Calculated properties

Hf0.5Zr0.5O2 in the tetragonal P42/nmc phase with 12.5% yttrium and 12.5% tantalum substitution on the cation sublattice, σ = 0, single SQS configuration, Hf12Zr12Y4Ta4O64 by r2SCAN+rVV10 => mean BEC of Y 4.02 e, mean BEC of Hf 5.32 e, mean BEC of Zr 5.41 e, mean BEC of Ta 6.03 e, mean BEC of O -2.64 e
ZrO2:Y (6.25 cat%) in the monoclinic P21/c phase with compensating V_O on 1.56% of sites, Zr30Y2O63 SQS supercell, one configuration, matched to the polar phase's (001) plane at -3% biaxial strain, own lowest-energy orientation by r2SCAN+rVV10 => mean BEC of Y 3.94 e, mean BEC of Zr 5.27 e, mean BEC of O -2.64 e
monoclinic (P21/c) ZrO2 with Y on 12.5% of the cation sites and compensating vacancies on 3.12% of the O sites, clamped to the polar phase's (111) plane at +2% biaxial strain, in its own lowest orientation, one quasi-random Zr28Y4O62 cell by r2SCAN+rVV10 => mean BEC of Y 3.98 e, mean BEC of Zr 5.24 e, mean BEC of O -2.62 e
monoclinic ZrO2 of space group P21/c doped with Y (12.5% of cation sites) and Ce (6.25% of cation sites), compensated by vacancies on 3.12% of O sites, σ = 0, single SQS configuration, Zr26Y4Ce2O62 by r2SCAN+rVV10 => mean BEC of Y 3.98 e, mean BEC of Zr 5.25 e, mean BEC of Ce 5.35 e, mean BEC of O -2.63 e
tetragonal (P42/nmc) Hf0.5Zr0.5O2 with Y on 18.8% of the cation sites and compensating vacancies on 4.69% of the O sites, stress-free, one quasi-random Hf13Zr13Y6O61 cell by r2SCAN+rVV10 (remark: the tetragonal cell is distorted, and is tetragonal only on average; nearer to cubic than to tetragonal) => mean BEC of Y 3.95 e, mean BEC of Hf 5.23 e, mean BEC of Zr 5.33 e, mean BEC of O -2.64 e
Pca2_1 ZrO2:Y with 6.25% Y on the cation sublattice and 1.56% compensating plus 1.56% uncompensated V_O on the O sublattice, σ = 0, single SQS configuration, Zr30Y2O62 by r2SCAN+rVV10 => mean BEC of Y 4.06 e, mean BEC of Zr 5.29 e, mean BEC of O -2.69 e
monoclinic (P21/c) Hf0.5Zr0.5O2 with Y on 12.5% of the cation sites and Nb on 12.5% of the cation sites, stress-free, one quasi-random Hf12Zr12Y4Nb4O64 cell by r2SCAN+rVV10 => mean BEC of Y 3.95 e, mean BEC of Hf 5.24 e, mean BEC of Zr 5.29 e, mean BEC of Nb 6.23 e, mean BEC of O -2.61 e
monoclinic (P21/c) Hf0.5Zr0.5O2 with Y on 12.5% of the cation sites and compensating vacancies on 3.12% of the O sites, clamped to the polar phase's (001) plane at 0% biaxial strain, in its own lowest orientation, one quasi-random Hf14Zr14Y4O62 cell by r2SCAN+rVV10 => mean BEC of Y 3.94 e, mean BEC of Hf 5.11 e, mean BEC of Zr 5.17 e, mean BEC of O -2.58 e
HfO2:Y (12.5 cat%) in the monoclinic P21/c phase with compensating V_O on 3.12% of sites, σ = 0, single SQS configuration, Hf28Y4O62 by r2SCAN+rVV10 => mean BEC of Y 3.91 e, mean BEC of Hf 5.06 e, mean BEC of O -2.54 e
ZrO2:(Y,F) in the polar Pca2₁ phase, 3.12% cation-site Y and 1.56% anion-site F, σ = 0, single SQS configuration, Zr31YO63F by r2SCAN+rVV10 => mean BEC of Y 4.01 e, mean BEC of Zr 5.36 e, mean BEC of O -2.68 e, mean BEC of F -1.56 e
Y-doped tetragonal (P42/nmc) Hf0.5Zr0.5O2 with Y on 6.25% of cation sites and compensating vacancies on 1.56% of O sites, Hf15Zr15Y2O63 SQS supercell, one configuration, matched to the polar phase's (001) plane at 0% biaxial strain, own lowest-energy orientation by r2SCAN+rVV10 (remark: the tetragonal cell is distorted, and is tetragonal only on average) => mean BEC of Y 3.97 e, mean BEC of Hf 5.23 e, mean BEC of Zr 5.33 e, mean BEC of O -2.64 e
monoclinic P21/c ZrO2 co-doped with Y (12.5%) and Ta (12.5%) on the cation sublattice, σ = 0, single SQS configuration, Zr24Y4Ta4O64 by r2SCAN+rVV10 => mean BEC of Y 3.96 e, mean BEC of Zr 5.31 e, mean BEC of Ta 6.31 e, mean BEC of O -2.63 e
Hf0.5Zr0.5O2 in the polar orthorhombic Pca2_1 structure with Y replacing 3.12% and Ga replacing 3.12% of the cations, charge-balanced by vacancies on 1.56% of the O sites, σ = 0, single SQS configuration, Hf15Zr15YGaO63 by r2SCAN+rVV10 => mean BEC of Y 3.99 e, mean BEC of Hf 5.22 e, mean BEC of Zr 5.29 e, mean BEC of Ga 3.44 e, mean BEC of O -2.62 e
Y-doped tetragonal (P42/nmc) HfO2 with Y on 6.25% of cation sites and compensating vacancies on 1.56% of O sites, Hf30Y2O63 SQS supercell, one configuration, matched to the polar phase's (001) plane at +2% biaxial strain, own lowest-energy orientation by r2SCAN+rVV10 (remark: the tetragonal cell is distorted, and is tetragonal only on average) => mean BEC of Y 3.94 e, mean BEC of Hf 5.13 e, mean BEC of O -2.57 e